SevenNet-l3i5+D3(BJ) (machine-learned potential) run on hafnium titanium sulfide Hf4TiS10 in P-3m1, Sb-on-Ti substitution, substitution level 1/4 finished: substitution energy = 3.07 eV
DFT (PBEsol) run on chromium silver zinc selenide Cr4AgZnSe8 in F-43m finished: density of states within about 0.4 eV of the Fermi level = 0.315 states/eV per atom, spin polarisation near the Fermi level = 74.28 %, largest spin moment on one atom = 2.809 μB
DFT-LDA run on BaSrSbI in R3m, (11-20) surface, 4.9 Å film finished: surface energy = 0.60 J/m2
HSE06 hybrid DFT run on sodium aluminum selenide NaAlSe2 in C2/c, (0 1 0) facet, 8.8 Å thick film finished: ionization energy = 6.56 eV
optPBE-vdW run on BaSrZn2SiSn in P3m1 (remark: doubtful: it includes the strain energy of another functional's geometry) finished: formation energy = -0.49 eV/atom
r2SCAN meta-GGA run on Ga5AlSn in P4/mmm, Pb substituting for Sn, 1 in 4 finished: density of states within about 0.4 eV of the Fermi level = 0.356 states/eV per atom
HSE12s run on TaPt3S4Se4 in P3m1, Te substituting for S (site 4 of 4), 1 in 12 finished: density of states within about 0.4 eV of the Fermi level = 0.157 states/eV per atom
PET-MAD-S 1.6 (machine-learned potential) run on Ta5Nb4Ru in P4/mmm finished: elastic constant C44 = 46.23 GPa, Poisson's ratio (Hill average) = 0.350, longitudinal speed of sound in a polycrystal = 3.945 km/s, transverse speed of sound in a polycrystal = 1.893 km/s, elastic Debye temperature = 243.7 K
HSEsol run on iron niobium oxide Fe2Nb2O7 in C2/m, (0 1 0) facet, 4.0 Å thick film finished: net magnetic moment = 0.73 μB/atom
vdW-DF-C09 run on Heusler InNi2Zr in Fm-3m, (1 1 0) facet, 8.8 Å thick film finished: density of states within about 0.2 eV of the Fermi level = 0.716 states/eV per atom
r2SCAN meta-GGA run on indium aluminum nitride InAl2N3 in R3, neutral N monovacancy (site 4 of 4), calculated in a cell of 24 atoms (remark: doubtful: the moment doesn't fit the electron count, so bands are partly filled on this k-mesh) finished: net spin moment of the cell = 0.875 μB, largest spin moment on one atom = 0.063 μB
DFT (PBEsol) run on Ti3C2O in C2/m, neutral Ti monovacancy (site 1 of 2), 36-atom cell, chemical potentials of the pure elements finished: formation energy = 4.98 eV
r2SCAN meta-GGA run on Tl2MgSiSe4 in I-42m, (1 0 0) facet, 7.9 Å thick film finished: surface energy = 0.19 J/m2
HSE03 run on scandium silicide Sc4Si3 in I-43d, neutral Si monovacancy, calculated in a cell of 28 atoms finished: density of states within about 0.4 eV of the Fermi level = 0.578 states/eV per atom
r2SCAN meta-GGA run on GaBiTe2 in R-3m, S substituting for Te, 1 in 14 finished: lattice constant a = 4.428 Å, mean distance from the doped site to its 6 nearest neighbours = 2.919 Å
r2SCAN meta-GGA run on W2Cu3Pt9Ni2 intermetallic in Fmm2 (remark: doubtful: it includes the strain energy of another functional's geometry) finished: formation energy = -0.13 eV/atom
DFT (PBEsol) run on Si2C in I41/amd, (1 1 0) facet, 4.6 Å thick film (remark: doubtful: the gap is so narrow that the bands may be crossed or inverted) finished: theoretical band gap = 0.07 eV
MS0 run on molybdenum aluminum carbide Mo3Al2C in P4132, Ge-on-C substitution, substitution level 1/4 (remark: doubtful: it includes the strain energy of another functional's geometry) finished: substitution energy = 1.39 eV
DFT (PBEsol) run on indium bismuth telluride InBiTe2 in Cm finished: lattice constant a = 7.574 Å, lattice constant b = 4.382 Å, lattice constant c = 8.374 Å, density = 7.259 g/cm³, mean distance to the nearest neighbour = 3.169 Å, mean distance from Te to its 6 nearest neighbours = 3.222 Å
DFT (PBEsol) run on Cs2I3Br in Cm finished: mean electronic relative permittivity = 4.094, long-wavelength refractive index (mean over directions) = 2.023
MACE-MPA-0 (machine-learned potential) run on yttrium bismuth sulfide Y5Bi4S in I4/m, neutral S on the Bi site, 30-atom cell, chemical potentials of the pure elements finished: formation energy = -1.68 eV
SevenNet-0 (machine-learned potential) run on yttrium nickel phosphide Y2NiP in Amm2 (remark: without LO-TO splitting) finished: highest zone-center phonon frequency = 256 cm-1
optB88-vdW run on BaAg2Ge2 in I4/mmm, Ga substituting for Ge, 10% Ga finished: density of states within about 0.4 eV of the Fermi level = 0.396 states/eV per atom
r2SCAN meta-GGA run on Pd12Au3Bi intermetallic in P4/mmm finished: lattice constant a = 4.011 Å, lattice constant c = 15.85 Å
HSE06 hybrid DFT run on V2Zr2C3N in C2/m finished: density of states within about 0.4 eV of the Fermi level = 0.257 states/eV per atom
HISS run on L12 AlPt3, (3 1 1) facet, 4.7 Å thick film (remark: doubtful: it includes the strain energy of another functional's geometry) finished: surface energy = 2.07 J/m2
r2SCAN meta-GGA run on Co5NiAl6 intermetallic in Immm finished: spin polarisation near the Fermi level = 45.13 %, largest spin moment on one atom = 0.607 μB
r²SCAN+SOC run on thallium zinc chloride TlZnCl3 in C2/m, (0 0 1) facet, 4.9 Å thick film (remark: doubtful: it includes the strain energy of another functional's geometry) finished: surface energy = 0.06 J/m2
rSCAN run on lithium nitride LiN3 in R-3m, C-on-N substitution (1-fold site), substitution level 1/24 (remark: doubtful: it includes the strain energy of another functional's geometry) finished: substitution energy = 2.71 eV
rVV10 run on RhPCl2 in P3m1 finished: volume = 20.4 Å³/atom
vdW-DF-cx run on titanium tungsten silicide TiWSi in Pnma finished: density of states within about 0.4 eV of the Fermi level = 0.483 states/eV per atom
r²SCAN+SOC run on HfTiInN in P-3m1, (10-10) surface, 8.2 Å film finished: density of states within about 0.2 eV of the Fermi level = 0.760 states/eV per atom